Computed values

Calculations on Mo₃S₃Se₂Te in Cm with MACE-MPA-0+D3(BJ) (machine-learned potential) yield a bulk elastic modulus of 54 GPa.
Calculations on Ga3BNSb3 in Amm2 with vdW-DF2 yield a bulk elastic modulus of 47 GPa.
With MACE-MPA-0 (machine-learned potential), we obtain for Mg₃Y₆CuNi₂ in Cmmm a bulk elastic modulus of 51 GPa.
With SevenNet-l3i5 (machine-learned potential), we obtain for CsLaS₂ in P6₃/mmc a bulk elastic modulus of 34 GPa.
With PET-OMat-S (machine-learned potential), we obtain for Rh₂In₃ in P3̄m1 a bulk elastic modulus of 107 GPa.
Calculations on SrPbNb2O8 in C2/m with PBEsol yield a bulk elastic modulus of 42 GPa.
Calculations on CaZrHf2O7 in C2 with MACE-MPA-0 (machine-learned potential) yield a bulk elastic modulus of 104 GPa.
With PET-OMat-S (machine-learned potential), we obtain for SrZrAu₂ in P4/mmm a bulk elastic modulus of 64 GPa.
With HSE06, we obtain for Ag2ZrF6 in P-31m (remark: doubtful: the cell is unstable against strain in DFT) a bulk elastic modulus of 49 GPa.
Calculations on IrCoZnGa in F-43m with PBEsol yield a bulk elastic modulus of 218 GPa.
With HSE06, we obtain for PtAl4Ga in P4/mmm a bulk elastic modulus of 102 GPa.
Calculations on SrCuGa3 in I4mm with PBEsol yield a bulk elastic modulus of 66 GPa.
With PET-OMat-S (machine-learned potential), we obtain for Nb2NiSi2 in P4/mbm a bulk elastic modulus of 180 GPa.
With r2SCAN, we obtain for ScNiAl₂ in Cmcm a bulk elastic modulus of 113 GPa.
With SG4, we obtain for Pb₃Sn₃S₂Se₄ in P3̄m1 a bulk elastic modulus of 58 GPa.
With rigid-ion Morse (force field), we obtain for Mg₂TiSnO₆ in R3 a bulk elastic modulus of 156 GPa.
With PBEsol, we obtain for MgY₃O in Pmmm a bulk elastic modulus of 62 GPa.
With PET-MAD-S 1.6+D3(BJ) (machine-learned potential), we obtain for SrCdF₄ in I4₁/a (remark: doubtful) a bulk elastic modulus of 90 GPa.
With PBEsol, we obtain for Rb₂SrPb₂Se₄ in C2/m a bulk elastic modulus of 19 GPa.
Calculations on CoPt₂NiAl₄ in Cmmm with PET-OMat-S (machine-learned potential) yield a bulk elastic modulus of 172 GPa.
With PET-OMat-S (machine-learned potential), we obtain for VCoGa2 in P4/mmm a bulk elastic modulus of 152 GPa.
With PET-OMat-S (machine-learned potential), we obtain for V₄GaGeC₂ in P6̄m2 a bulk elastic modulus of 170 GPa.
With PBEsol, we obtain for CdGeIn₄O₈ in R3m a bulk elastic modulus of 124 GPa.
With PET-OMat-S (machine-learned potential), we obtain for ZrTi2Co6Ge3 in Immm a bulk elastic modulus of 171 GPa.
Calculations on CdHf3N4 in Pm-3m with PBEsol yield a bulk elastic modulus of 259 GPa.
Calculations on LaSb₂O₄Br in P4/mmm with LDA yield a bulk elastic modulus of 81 GPa.
Calculations on Ta₃W₂Ti in P4/mmm with EAM (force field) yield a bulk elastic modulus of 200 GPa.
Calculations on TaNiGa in P-6m2 with PBEsol yield a bulk elastic modulus of 201 GPa.
With PET-OMat-S (machine-learned potential), we obtain for MgZnSn in F4̄3m a bulk elastic modulus of 41 GPa.
Calculations on Hf₂Zr₄BC₃ in C2 with PBEsol (remark: doubtful: it relaxed to a cell whose proportions differ from the given one's by over 8%) yield a bulk elastic modulus of 165 GPa.
With PBEsol, we obtain for Ti₂VCu in P4₂/mmc a bulk elastic modulus of 153 GPa.
With SevenNet-l3i5 (machine-learned potential), we obtain for WCuAl in P3₁12 a bulk elastic modulus of 192 GPa.